DFT results

Si dangling bond (backed by two O and one Si) with added O near the interface of SiO2 on Si0.75Ge0.25(110) strained to Si, 1.4 Å into the amorphous SiO2 from interface 1 by r2SCAN meta-GGA (remark: one site in one model; shallow levels aren't counted; a lower structure may be missing; the passivant also bonds to other atoms) => charge state stable throughout the band gap of Si0.75Ge0.25 -1 e